{"formula": "YMgCu4", "sg": "F-43m", "xc": "r2SCAN meta-GGA", "absorptive part of the interband relative permittivity at 3 eV": 11, "absorptive part of the interband relative permittivity at 5 eV": 6.0}
{"formula": "Y4Co7Si6", "sg": "Im-3m, No. 229", "xc": "r2SCAN meta-GGA", "absorptive part of the interband relative permittivity at 3 eV": 11, "absorptive part of the interband relative permittivity at 5 eV": 8.0}
{"formula": "Sr2AgAu7", "sg": "P-4m2, No. 115", "xc": "r2SCAN meta-GGA", "absorptive part of the interband relative permittivity at 3 eV": 7.4, "absorptive part of the interband relative permittivity at 5 eV": 5.9}
{"formula": "Rh3Te4", "sg": "C2/m, No. 12", "xc": "r2SCAN meta-GGA", "absorptive part of the interband relative permittivity at 0.5 eV": 42, "absorptive part of the interband relative permittivity at 0.75 eV": 29, "absorptive part of the interband relative permittivity at 1 eV": 26, "absorptive part of the interband relative permittivity at 1.25 eV": 29, "absorptive part of the interband relative permittivity at 1.5 eV": 25, "absorptive part of the interband relative permittivity at 2 eV": 17}
{"formula": "Ba2MgIn", "sg": "Fm-3m", "xc": "r2SCAN meta-GGA", "absorptive part of the interband relative permittivity at 3 eV": 4.2, "absorptive part of the interband relative permittivity at 5 eV": 3.2}
{"formula": "Ba2Ag2Ga3", "sg": "C2/m, No. 12", "xc": "r2SCAN meta-GGA", "absorptive part of the interband relative permittivity at 0.5 eV": 43, "absorptive part of the interband relative permittivity at 0.75 eV": 41, "absorptive part of the interband relative permittivity at 1 eV": 35, "absorptive part of the interband relative permittivity at 1.25 eV": 26, "absorptive part of the interband relative permittivity at 1.5 eV": 22, "absorptive part of the interband relative permittivity at 2 eV": 17}
{"formula": "Y2Pd9Ag", "sg": "P4/mmm, No. 123", "xc": "r2SCAN meta-GGA", "absorptive part of the interband relative permittivity at 3 eV": 16, "absorptive part of the interband relative permittivity at 5 eV": 7.7}
{"formula": "NbCo4Zn", "sg": "F-43m, No. 216", "xc": "r2SCAN meta-GGA", "absorptive part of the interband relative permittivity at 0.5 eV": 94, "absorptive part of the interband relative permittivity at 0.75 eV": 62, "absorptive part of the interband relative permittivity at 1 eV": 47, "absorptive part of the interband relative permittivity at 1.25 eV": 44, "absorptive part of the interband relative permittivity at 1.5 eV": 34, "absorptive part of the interband relative permittivity at 2 eV": 22}
{"formula": "Mg5Ni9P7", "sg": "P-6, No. 174", "xc": "r2SCAN meta-GGA", "absorptive part of the interband relative permittivity at 3 eV": 12, "absorptive part of the interband relative permittivity at 5 eV": 7.9}
{"formula": "YMg2Au", "sg": "F-43m, No. 216", "xc": "r2SCAN meta-GGA", "absorptive part of the interband relative permittivity at 0.5 eV": 30, "absorptive part of the interband relative permittivity at 0.75 eV": 42, "absorptive part of the interband relative permittivity at 1 eV": 40, "absorptive part of the interband relative permittivity at 1.25 eV": 31, "absorptive part of the interband relative permittivity at 1.5 eV": 26, "absorptive part of the interband relative permittivity at 2 eV": 8.6}
{"formula": "Co7Pd", "sg": "Fm-3m, No. 225", "xc": "r2SCAN meta-GGA", "absorptive part of the interband relative permittivity at 3 eV": 16, "absorptive part of the interband relative permittivity at 5 eV": 5.3}
{"formula": "Zr2AgGa3", "sg": "Cm, No. 8", "xc": "r2SCAN meta-GGA", "absorptive part of the interband relative permittivity at 0.5 eV": 50, "absorptive part of the interband relative permittivity at 0.75 eV": 44, "absorptive part of the interband relative permittivity at 1 eV": 31, "absorptive part of the interband relative permittivity at 1.25 eV": 24, "absorptive part of the interband relative permittivity at 1.5 eV": 22, "absorptive part of the interband relative permittivity at 2 eV": 20}
{"formula": "SrZnIn", "sg": "C2/m, No. 12", "xc": "r2SCAN meta-GGA", "absorptive part of the interband relative permittivity at 3 eV": 12, "absorptive part of the interband relative permittivity at 5 eV": 3.9}
{"formula": "HfPdGe", "sg": "P-62m, No. 189", "xc": "r2SCAN meta-GGA", "absorptive part of the interband relative permittivity at 3 eV": 17, "absorptive part of the interband relative permittivity at 5 eV": 11}
{"formula": "TiNi3Al2", "sg": "P-3m1, No. 164", "xc": "r2SCAN meta-GGA", "absorptive part of the interband relative permittivity at 0.5 eV": 81, "absorptive part of the interband relative permittivity at 0.75 eV": 39, "absorptive part of the interband relative permittivity at 1 eV": 30, "absorptive part of the interband relative permittivity at 1.25 eV": 17, "absorptive part of the interband relative permittivity at 1.5 eV": 15, "absorptive part of the interband relative permittivity at 2 eV": 15}
{"formula": "YZr3N4", "sg": "Cmmm, No. 65", "xc": "r2SCAN meta-GGA", "absorptive part of the interband relative permittivity at 0.5 eV": 32, "absorptive part of the interband relative permittivity at 0.75 eV": 11, "absorptive part of the interband relative permittivity at 1 eV": 5.0, "absorptive part of the interband relative permittivity at 1.25 eV": 2.3, "absorptive part of the interband relative permittivity at 1.5 eV": 1.3, "absorptive part of the interband relative permittivity at 2 eV": 0.56}
{"formula": "CaRuIn5", "sg": "P4/mmm", "xc": "r2SCAN meta-GGA", "absorptive part of the interband relative permittivity at 3 eV": 14, "absorptive part of the interband relative permittivity at 5 eV": 5.5}
{"formula": "UFe2P2", "sg": "I4/mmm", "xc": "r2SCAN meta-GGA", "absorptive part of the interband relative permittivity at 3 eV": 10, "absorptive part of the interband relative permittivity at 5 eV": 10}
{"formula": "SrAcGa3", "sg": "Cmcm, No. 63", "xc": "r2SCAN meta-GGA", "absorptive part of the interband relative permittivity at 0.5 eV": 20, "absorptive part of the interband relative permittivity at 0.75 eV": 21, "absorptive part of the interband relative permittivity at 1 eV": 22, "absorptive part of the interband relative permittivity at 1.25 eV": 21, "absorptive part of the interband relative permittivity at 1.5 eV": 17, "absorptive part of the interband relative permittivity at 2 eV": 18}
{"formula": "Y2Ir3PtAl4", "sg": "P-4m2, No. 115", "xc": "r2SCAN meta-GGA", "absorptive part of the interband relative permittivity at 0.5 eV": 76, "absorptive part of the interband relative permittivity at 0.75 eV": 37, "absorptive part of the interband relative permittivity at 1 eV": 29, "absorptive part of the interband relative permittivity at 1.25 eV": 22, "absorptive part of the interband relative permittivity at 1.5 eV": 22, "absorptive part of the interband relative permittivity at 2 eV": 18}
{"formula": "Li3Sr2HgSb4", "sg": "P-4m2, No. 115", "xc": "r2SCAN+rVV10", "absorptive part of the interband relative permittivity at 3 eV": 13, "absorptive part of the interband relative permittivity at 5 eV": 7.0}
{"formula": "RhAuAl2", "sg": "Cm, No. 8", "xc": "r2SCAN meta-GGA", "absorptive part of the interband relative permittivity at 3 eV": 16, "absorptive part of the interband relative permittivity at 5 eV": 11}
{"formula": "Y2Pd2Sn", "sg": "P4/mbm", "xc": "r2SCAN meta-GGA", "absorptive part of the interband relative permittivity at 0.5 eV": 54, "absorptive part of the interband relative permittivity at 0.75 eV": 48, "absorptive part of the interband relative permittivity at 1 eV": 35, "absorptive part of the interband relative permittivity at 1.25 eV": 20, "absorptive part of the interband relative permittivity at 1.5 eV": 16, "absorptive part of the interband relative permittivity at 2 eV": 16}
{"formula": "SrScIn2", "sg": "P4/mmm, No. 123", "xc": "r2SCAN meta-GGA", "absorptive part of the interband relative permittivity at 3 eV": 10, "absorptive part of the interband relative permittivity at 5 eV": 6.4}
{"formula": "NiCuGa4", "sg": "I4/mcm, No. 140", "xc": "r2SCAN meta-GGA", "absorptive part of the interband relative permittivity at 3 eV": 22, "absorptive part of the interband relative permittivity at 5 eV": 7.0}
{"formula": "TiCoAl2", "sg": "Cmcm, No. 63", "xc": "r2SCAN meta-GGA", "absorptive part of the interband relative permittivity at 3 eV": 15, "absorptive part of the interband relative permittivity at 5 eV": 7.6}
{"formula": "Sr2Ni3PtGe4", "sg": "P-4m2, No. 115", "xc": "r2SCAN meta-GGA", "absorptive part of the interband relative permittivity at 0.5 eV": 68, "absorptive part of the interband relative permittivity at 0.75 eV": 57, "absorptive part of the interband relative permittivity at 1 eV": 36, "absorptive part of the interband relative permittivity at 1.25 eV": 25, "absorptive part of the interband relative permittivity at 1.5 eV": 15, "absorptive part of the interband relative permittivity at 2 eV": 9.8}
{"formula": "Ca2RuIrSi2", "sg": "P-4m2, No. 115", "xc": "r2SCAN meta-GGA", "absorptive part of the interband relative permittivity at 0.5 eV": 4.8, "absorptive part of the interband relative permittivity at 0.75 eV": 3.0, "absorptive part of the interband relative permittivity at 1 eV": 18, "absorptive part of the interband relative permittivity at 1.25 eV": 24, "absorptive part of the interband relative permittivity at 1.5 eV": 23, "absorptive part of the interband relative permittivity at 2 eV": 13}
{"formula": "BaNi2P3", "sg": "Cmcm", "xc": "r2SCAN meta-GGA", "absorptive part of the interband relative permittivity at 0.5 eV": 21, "absorptive part of the interband relative permittivity at 0.75 eV": 22, "absorptive part of the interband relative permittivity at 1 eV": 25, "absorptive part of the interband relative permittivity at 1.25 eV": 16, "absorptive part of the interband relative permittivity at 1.5 eV": 18, "absorptive part of the interband relative permittivity at 2 eV": 15}
{"formula": "BaSr2CaPt", "sg": "P4/mmm, No. 123", "xc": "r2SCAN meta-GGA", "absorptive part of the interband relative permittivity at 3 eV": 5.4, "absorptive part of the interband relative permittivity at 5 eV": 1.9}
{"formula": "Sr2ZnAs2", "sg": "P-6m2, No. 187", "xc": "r2SCAN+rVV10", "absorptive part of the interband relative permittivity at 3 eV": 8.2, "absorptive part of the interband relative permittivity at 5 eV": 5.6}
{"formula": "Er3Pt4", "sg": "R-3, No. 148", "xc": "r2SCAN meta-GGA", "absorptive part of the interband relative permittivity at 3 eV": 13, "absorptive part of the interband relative permittivity at 5 eV": 7.4}